MoRh2 (Cmcm), on the lattice of MoPd2 by r²SCAN → EPC constant λ 0.613, electron mean free path at 300 K 3.359 nm
Sc$_{2}$MoC$_{2}$ (C2/c, monoclinic) by r²SCAN → EPC constant λ 0.393, electron mean free path at 300 K 4.800 nm
ZrCu$_{4}$Al (F$\bar{4}$3m, cubic) by r²SCAN → EPC constant λ 0.462, electron mean free path at 300 K 3.984 nm
Ta2PtPd (Cmmm) by r²SCAN → EPC constant λ 0.424, electron mean free path at 300 K 6.706 nm